First-principles data

Within HISS + transition-state theory with r2SCAN prefactors, H interstitial in 3:2:1 (In:Ga:Zn) amorphous In-Ga-Zn oxide (mean over sites) (remark: a learned potential made the glass; not checked against measurements; only 14 of 32 sites gave a value; in r2SCAN it would probably ionise first at some sites; a larger cell would probably lower r2SCAN's barrier at some sites) is found to have a log10 of the lowest-barrier hop's rate per second (charge -1, from H on metal to a hydroxyl, at 100 °C) of -1.0, a log10 of the lowest-barrier hop's rate per second (charge -1, from H on metal to a hydroxyl, at 250 °C) of 3.0 and a log10 of the lowest-barrier hop's rate per second (charge -1, from H on metal to a hydroxyl, at 400 °C) of 5.3.